Calculated properties

Lu1 O7 Si2 Y1 (#5) | GGA-PBEsol | volume 13 Å³/atom
Zr2Ti3Cr (R-3m) | GGA-PBEsol | volume 17 Å³/atom
Al1 La1 O1 Si1 (#186), under 2.5 GPa | PET-OMat-S+D3(BJ) (machine-learned potential) | volume 19 Å³/atom
Co4 Ga1 Ni3 (#123) | r2SCAN meta-GGA | volume 11 Å³/atom
Ca1 Mg1 Pt4 (#216) | GGA-PBEsol | volume 18 Å³/atom
Cd1 Cu3 O4 (#166) | SevenNet-0 (machine-learned potential) | volume 10 Å³/atom
Y2Pt (Pnma) | GGA-PBEsol | volume 24 Å³/atom
La3 Mg1 Ru1 (#221), +1% isotropic strain within the (001) plane | DFT-LDA | volume 32 Å³/atom